{"compound": "pseudocubic Si3P4", "space_group": "P-43m", "system": "(110) surface, ending in half a plane of SiP2 over P, from the bulk band edges", "method": "HSE06 hybrid DFT", "CBM depth below vacuum [eV]": 4.8}
{"compound": "monoclinic FeP3O11(10-1)", "space_group": "C2/c", "system": "terminated by O over O, from the bulk band edges", "method": "HSE06 hybrid DFT", "CBM depth below vacuum [eV]": 6.7}
{"compound": "triclinic Ag3SbF12(001)", "space_group": "P-1", "system": "terminated by a half-occupied layer of F over F and 2 F, from the bulk band edges", "method": "HSE06 hybrid DFT", "CBM depth below vacuum [eV]": 8.5}
{"compound": "triclinic IrAgSr2O6(010)", "space_group": "P-1", "system": "terminated by O over O and O, from the bulk band edges", "method": "r2SCAN meta-GGA", "CBM depth below vacuum [eV]": 5.0}
{"compound": "tetragonal PdKPS4(102)", "space_group": "P4_2/mnm", "system": "terminated by a half-occupied layer of P over S, from the bulk band edges", "method": "r²SCAN+rVV10", "CBM depth below vacuum [eV]": 3.9}
{"compound": "orthorhombic Ca2BiO6As(010)", "space_group": "Cmc2_1", "system": "terminated by 2 O over OAs, from the bulk band edges", "method": "r2SCAN meta-GGA", "CBM depth below vacuum [eV]": 3.3}
{"compound": "monoclinic Ba6TeSe2S3(71-2)", "space_group": "C2/m", "system": "terminated by Ba4TeSeS2 (out of Ba6TeSe2S3) over Ba6TeSe2S3, from the bulk band edges", "method": "HSE06 hybrid DFT", "CBM depth below vacuum [eV]": 2.2}
{"compound": "hexagonal InBa3Cl3F6(11-20)", "space_group": "P6_3/m", "system": "terminated by Cl over BaCl and BaF2, from the bulk band edges", "method": "r2SCAN meta-GGA", "CBM depth below vacuum [eV]": 2.1}
{"compound": "hexagonal Na2Se2(10-10)", "space_group": "P6_3/mmc", "system": "terminated by Na (out of NaSe2) over 2 Se (out of NaSe2) and 2 Na, from the bulk band edges", "method": "HSE06 hybrid DFT", "CBM depth below vacuum [eV]": 2.3}
{"compound": "6H-ZnSe", "space_group": "P63mc", "system": "(10-10) surface, ending in ZnSe over ZnSe, from the bulk band edges", "method": "HSE06 hybrid DFT", "CBM depth below vacuum [eV]": 4.1, "experiment": "ZnSe (F-43m): electron affinity 4.09 eV (300 K)"}
{"compound": "K2MnP2S6", "space_group": "P21/c", "system": "(010) surface, ending in K over S, from the bulk band edges", "method": "HSE06 hybrid DFT", "CBM depth below vacuum [eV]": 1.7}
{"compound": "tetragonal Al2IrRhFe2Ti2(100)", "space_group": "P-4m2", "system": "terminated by TiFeIrAl over TiFeRhAl, from the bulk band edges", "method": "HSE06 hybrid DFT", "CBM depth below vacuum [eV]": 3.5}
{"compound": "tetragonal In2CuAsTe2(100)", "space_group": "I-4m2", "system": "terminated by In2CuAsTe2 over In2CuAsTe2, from the bulk band edges", "method": "HSE06 hybrid DFT", "CBM depth below vacuum [eV]": 4.4}
{"compound": "monoclinic FePS(100)", "space_group": "P2_1/c", "system": "terminated by S over Fe, from the bulk band edges", "method": "HSE06 hybrid DFT", "CBM depth below vacuum [eV]": 5.3}
{"compound": "cubic CrScF6(100)", "space_group": "Fm-3m", "system": "terminated by F over ScCrF4, from the bulk band edges", "method": "r²SCAN+U", "CBM depth below vacuum [eV]": 5.2}
{"compound": "hexagonal Na3Bi", "space_group": "P63/mmc", "system": "(10-11) surface, ending in Na over 2 Na, from the bulk band edges", "method": "HSE06 hybrid DFT", "CBM depth below vacuum [eV]": 2.7}
{"compound": "orthorhombic RbBF4(210)", "space_group": "Pnma", "system": "terminated by F over F and RbBF2, from the bulk band edges", "method": "r2SCAN meta-GGA", "CBM depth below vacuum [eV]": 0.6}
{"compound": "monoclinic Sb2AsSe2(10-1)", "space_group": "C2/m", "system": "terminated by Sb over Se and As, from the bulk band edges", "method": "r²SCAN+rVV10", "CBM depth below vacuum [eV]": 4.1}
{"compound": "orthorhombic VGaO4(010)", "space_group": "Cmcm", "system": "terminated by a half-occupied layer of Ga over 2 O, from the bulk band edges", "method": "r2SCAN meta-GGA", "CBM depth below vacuum [eV]": 5.2}
{"compound": "cubic AlGa7Sb8(110)", "space_group": "F-43m", "system": "terminated by Ga4Sb4 over Ga3AlSb4, from the bulk band edges", "method": "HSE06 hybrid DFT", "CBM depth below vacuum [eV]": 3.9}
{"compound": "chalcopyrite AlCuS2(101)", "system": "terminated by Cu over S and Cu, from the bulk band edges", "method": "HSE06 hybrid DFT", "CBM depth below vacuum [eV]": 3.0}
{"compound": "monoclinic Sn5Zn2Hg3Cu10S20(11-4)", "space_group": "C2", "system": "terminated by Cu10S10 over Hg3Zn2Sn5S10, from the bulk band edges", "method": "r2SCAN meta-GGA", "CBM depth below vacuum [eV]": 5.5}
{"compound": "half-Heusler NiScSb(110)", "space_group": "F-43m", "system": "terminated by NiScSb over NiScSb, from the bulk band edges", "method": "r2SCAN meta-GGA", "CBM depth below vacuum [eV]": 3.6}
{"compound": "tetragonal Ga2GeS(101)", "space_group": "I-42d", "system": "terminated by a half-occupied layer of Ga over S, Ga and Ge, from the bulk band edges", "method": "HSE06 hybrid DFT", "CBM depth below vacuum [eV]": 3.6}
{"compound": "Zn2Te3O8", "space_group": "C2/c", "system": "(111) surface, ending in Te over ZnO3, from the bulk band edges", "method": "r2SCAN meta-GGA", "CBM depth below vacuum [eV]": 2.6}
{"compound": "tetragonal HfMgN2(001)", "space_group": "I4_1/amd", "system": "terminated by N over MgHf, from the bulk band edges", "method": "r2SCAN meta-GGA", "CBM depth below vacuum [eV]": 3.2}
{"compound": "monoclinic SbAsO4(011)", "space_group": "P2_1/m", "system": "terminated by Sb over O and 2 O, from the bulk band edges", "method": "r²SCAN+rVV10", "CBM depth below vacuum [eV]": 1.8}
{"compound": "CsSbClF3", "space_group": "I-42m", "system": "(101) surface, ending in half a plane of F over half a plane of F and F, from the bulk band edges", "method": "HSE06 hybrid DFT", "CBM depth below vacuum [eV]": 2.5}
{"compound": "triclinic Li3KGeO4(001)", "space_group": "P-1", "system": "terminated by O over O and Li, from the bulk band edges", "method": "r2SCAN meta-GGA", "CBM depth below vacuum [eV]": 1.2}
{"compound": "monoclinic Bi2BaB4O10(001)", "space_group": "P2_1/c", "system": "terminated by O over BO3, BiO, BaBi, O, B, 2 B, O, O, 2 O, 2 O, O, O, 2 B, B, O and BaBi2O, from the bulk band edges", "method": "HSE06 hybrid DFT", "CBM depth below vacuum [eV]": 1.6}
{"compound": "paracelsian-type Ga2SrSi2O8(102)", "system": "terminated by GaO2 over Ga, from the bulk band edges", "method": "HSE06 hybrid DFT", "CBM depth below vacuum [eV]": 2.5}
{"compound": "Sr3ScSb3", "space_group": "P21/c", "system": "(010) surface, ending in Sb over Sr, half a plane of Sr, half a plane of Sr and ScSb2, from the bulk band edges", "method": "r²SCAN+rVV10", "CBM depth below vacuum [eV]": 2.6}